Simulation summary

TiNbCo4Al2 (P-4m2), Ag substituting for Ti, 1 in 4 / vdW-DF / average DOS within approximately ±0.4 eV of the Fermi level 0.793 states/eV per atom
Ru4Co, slab cut parallel to the (0001) plane, about 11 Å thick ({111} on the underlying cubic axes), with Ir for the outermost Ru / MS-B86bl / total magnetic moment per atom 0.4 μ_B/atom
MgRh3Zn2O8 (R-3m) / DFT-LDA / average DOS within approximately ±0.4 eV of the Fermi level 0.489 states/eV per atom
LaRuGe3 (I4mm) / r²SCAN / average DOS within approximately ±0.4 eV of the Fermi level 0.377 states/eV per atom
CoNi5S8 (I-4m2), neutral S interstitial, 28-atom cell, from the pure elements / r²SCAN / ΔE_f 3.3 eV
Sc2W2C3 (C2/m) / GGA-PBEsol / E_form -0.5 eV atom⁻¹
PbBiVO5 (P-1), neutral V vacancy, 32-atom cell / LDA+U / net spin magnetic moment per cell 1 μ_B / largest atomic spin magnetic moment 0.361 μ_B
Al14GeP10Sb5 (C2) / r²SCAN / a-axis lattice constant 12.73 Å / cell length b 17.08 Å / cell length c 9.015 Å